Simulation summary

Task: estimate the rev-vdW-DF2 result for PO adsorbed on the Rh(100) surface.
Answer: shortest bond from adsorbate P to surface Rh 2.35 Å and O-P bond length within the adsorbate 1.49 Å